Computed values

compound; system; functional; remark; C_Q (e²qQ/h) of ⁷¹Ga [MHz]
amorphous In-Ga-Zn oxide (In:Ga:Zn = 1:4:1); "Ga atom (bonded to 4 O; 2.32 Å from the defect) at interstitial H (charge +1; as a hydroxyl; nearest metals Ga at 2.3 Å, Ga at 2.6 Å, In at 2.7 Å, Zn at 3.0 Å and Ga at 3.2 Å)"; HSE06 on r2SCAN geometries; "such values missed their lab check; a learned potential made the glass"; -11.0
amorphous indium-gallium oxide (1:5 In:Ga); "Ga atom (bonded to 4 O; 3.38 Å from the defect) at an O vacancy (charge +2; the missing O was bonded to 3 Ga; nearest metals Ga at 1.4 Å, Ga at 2.2 Å, Ga at 2.4 Å, Ga at 3.4 Å and Ga at 3.5 Å)"; LAK on r2SCAN geometries; "such values missed their lab check; a learned potential made the glass; the structure isn't a minimum in HSE06; includes a lasting rearrangement of the glass"; 15.2
amorphous Ga₂O₃; Ga atom (bonded to 4 O at 1.82 to 1.86 Å) (the lower in coupling of 2 such), quenched, defect-free, sample ID 6; HSE06 on r2SCAN geometries; "such values missed their lab check; a learned potential made the glass"; -12.1